r²SCAN+rVV10 gives CaPtBi2 (P4/nmm) an absorption of a small sphere in water (400 to 700 nm) of 25 μm²/μm³ and an absorption of a small sphere in water (700 to 1350 nm) of 4.1 μm²/μm³.
r²SCAN gives Fe₃Al₂Ge₃ (P1̄, #2) a shear modulus of 86.3 GPa, a Young's modulus of 203 GPa, a Poisson ratio of 0.18, a density of 6.78 g/cm³, a hydrostatic bulk modulus of 105 GPa and a universal anisotropy index of 0.26.
r²SCAN+rVV10 predicts that CsCeAgSe3 (P21/m) has a nearest neighbours (Ag–Se) of 2.65 Å, a nearest neighbours (Ce–Se) of 2.79 Å and a nearest neighbours (Cs–Se) of 3.63 Å.
r²SCAN+U predicts that Sr3Fe2O7 (I4/mmm) has a states at the Fermi level per eV per atom of its element (Sr 4d) of 0.005, a states at the Fermi level per eV per atom of its element (Fe 3d) of 0.11 and a states at the Fermi level per eV per atom of its element (O 2p) of 0.12.
r²SCAN gives Na₂Cu₂TeSe (P6̄m2, #187) a mean Bader basin volume (Na) of 9.7 Å³, a mean Bader basin volume (Cu) of 19.1 Å³, a mean Bader basin volume (Te) of 39.4 Å³ and a mean Bader basin volume (Se) of 34.6 Å³.
r²SCAN gives Co₅Pt₇ (Cm, #8) a resistivity times mean free path along worst axis of 16.0 ×10⁻¹⁶ Ω m² and a spin polarisation of current of 53 %.
r²SCAN gives Mg₃In₂ (R3̄m, #166) a states at the Fermi level of 0.37 per eV per atom.
r²SCAN predicts that Sc₂Ru₃Al₂ (C2/m, #12) has a resistivity times mean free path along worst axis of 61.7 ×10⁻¹⁶ Ω m².
r²SCAN predicts that Rb₂PaPuO₆ (P4/mmm, #123) has a mean electron effective mass of 7.90 m_e.
r²SCAN+rVV10 gives Sr₂CaP₄ (Fdd2, #43) a hole mass (along c) of 1.4 m_e, a hole mass (along b) of 1.8 m_e and a hole mass (along a) of 2.4 m_e.
r²SCAN+rVV10 gives In₂BiTe (R3̄m, #166) an elastic constant (C11) of 76.1 GPa, an elastic constant (C12) of 34.7 GPa, an elastic constant (C13) of 41.1 GPa, an elastic constant (C33) of 71.8 GPa, an elastic constant (C44) of 28.1 GPa and an elastic constant (C14) of 10.4 GPa.
r²SCAN gives RbYHg₂F₈ (C2/m, #12) a formation energy of -2.75 eV/atom.
r²SCAN predicts that beta-strontium cyanamide has a hole mass (in the ab plane) of 1.9 m_e and a hole mass (along c) of 0.64 m_e.
r²SCAN gives Hf₂Ni₄AlSi₃ (P4̄m2, #115) a plasma frequency of 4.53 eV, a rms Fermi velocity of 4.76 ×10⁵ m/s, a resistivity times mean free path of 12.3 ×10⁻¹⁶ Ω m², a lowest plasma frequency of 4.51 eV, a highest plasma frequency of 4.58 eV and a resistivity times mean free path along best axis of 12.0 ×10⁻¹⁶ Ω m².
r²SCAN predicts that KCa₂AtO₆ (R3, #146) has a hole mass (in the ab plane) of 12 m_e and a hole mass (along c) of 15 m_e.
r²SCAN+rVV10 predicts that C₁₀H₁₀Br₂O₂ (Cc, #9) has an elastic constant (C44) of 2.4 GPa, an elastic constant (C55) of 6.6 GPa, an elastic constant (C66) of 8.5 GPa, an elastic constant (C15) of -3.6 GPa, an elastic constant (C25) of -1.4 GPa and an elastic constant (C35) of -4.2 GPa.
r²SCAN predicts that RbTiSbO₄ (P2₁/m, #11) has an electrons per atom (filled shells, Sb 5p) of 1.5, a band centre from the valence band top (filled shells, Sb 5p) of -3.41 eV, an electrons per atom (filled shells, O 2p) of 5.0 and a band centre from the valence band top (filled shells, O 2p) of -2.47 eV.
r²SCAN gives Ti6Al2C (Fm-3m) a plasma frequency of 1.97 eV, a rms Fermi velocity of 1.36 ×10⁵ m/s, a resistivity times mean free path of 20.0 ×10⁻¹⁶ Ω m² and a spin polarisation of current of -2 %.
r²SCAN+U predicts that SrCoTeO6 (C2) has a largest spin moment within a sphere of 0.94 μB.
r²SCAN predicts that La₅InSn₂ (I4/mcm, #140) has an electrons per atom (filled shells, In 5p) of 2.2, a band centre from the Fermi level (filled shells, In 5p) of -1.31 eV, an electrons per atom (filled shells, Sn 5s) of 1.4, a band centre from the Fermi level (filled shells, Sn 5s) of -7.07 eV, an electrons per atom (filled shells, Sn 5p) of 3.0 and a band centre from the Fermi level (filled shells, Sn 5p) of -1.77 eV.
r²SCAN predicts that La₂Rh₄Ga₃Sn (P4̄m2, #115) has an interband ε2 (0.5 eV) of 50, an interband ε2 (0.75 eV) of 48, an interband ε2 (1 eV) of 53, an interband ε2 (1.25 eV) of 34, an interband ε2 (1.5 eV) of 20 and an interband ε2 (2 eV) of 18.
r²SCAN predicts that Sr₄Sb₂O₉ (P2₁/c, #14) has an electrons per atom (filled shells, Sb 5s) of 0.7, a band centre from the valence band top (filled shells, Sb 5s) of -7.42 eV, an electrons per atom (filled shells, Sb 5p) of 1.1, a band centre from the valence band top (filled shells, Sb 5p) of -3.98 eV, an electrons per atom (filled shells, O 2p) of 5.2 and a band centre from the valence band top (filled shells, O 2p) of -1.68 eV.
r²SCAN+rVV10 predicts that Ba2CaAg3Bi4 (P-4m2) has a mean Bader charge (Ba) of 1.32 e, a mean Bader charge (Ca) of 1.34 e, a mean Bader charge (Ag) of -0.32 e and a mean Bader charge (Bi) of -0.75 e.
r²SCAN predicts that Ba₂Co₂Ge₂N (P1̄, #2) has a resistivity times mean free path along worst axis of 97.4 ×10⁻¹⁶ Ω m².
r²SCAN+rVV10 gives Rb₂Pu₂Br₇ (Cmmm, #65) a nearest neighbours (Pu–Br) of 3.00 Å and a nearest neighbours (Rb–Br) of 3.32 Å.
HSE gives C₁₄H₁₈Cu₂N₂O₁₄ (P1̄, #2) a computed least direct gap of 3.73 eV.
r²SCAN gives Ti₃VMo₄ (Immm, #71) a mean Bader charge (Ti) of 0.97 e, a mean Bader charge (V) of 0.38 e and a mean Bader charge (Mo) of -0.82 e.
r²SCAN predicts that antiperovskite La₃PbC has a mean Bader charge (La) of 1.33 e, a mean Bader charge (Pb) of -1.97 e and a mean Bader charge (C) of -2.04 e.
r²SCAN gives Hf₃NbAl₂C₂ (P3m1, #156) a volume of 16.0 Å³/atom.
r²SCAN+U predicts that chromium metaphosphate (C2/c, #15) has a net magnetic moment of 0.00 μB/atom.
r²SCAN+rVV10 predicts that C₁₅H₁₄Br₂O₄ (P1̄, #2) has an energy above hull of 236 meV/atom, a cohesive energy of 4.87 eV/atom and a density of 1.95 g/cm³.
r²SCAN+rVV10 predicts that CuC2NH2Br (P-1) has an electron mass within layers of 5.0 m_e, an electron density of states mass of 5.7 m_e, an effective density of conduction states at 300 K of 3.4e+20 per cm³, a distance to the next conduction band of 1.16 eV, a hole mass of 3.6 m_e and a hole mass within layers of 2.5 m_e.